Simulation summary

r2SCAN+rVV10 run on Cs4Pr6OsI13 in C2/m, #12 finished: Cs 5p PDOS per atom integrated over occupied states = 6.0, occupied Cs 5p band center relative to the valence band maximum = -10.55 eV, Pr 5d PDOS per atom integrated over occupied states = 2.1, occupied Pr 5d band center relative to the valence band maximum = -2.82 eV, Os 5d PDOS per atom integrated over occupied states = 6.8, occupied Os 5d band center relative to the valence band maximum = -2.23 eV